First-principles data

According to r2SCAN meta-GGA, monoclinic thallium indium fluoride TlInF₃ (C2/m) has a conduction-band effective mass of 0.49 m_0.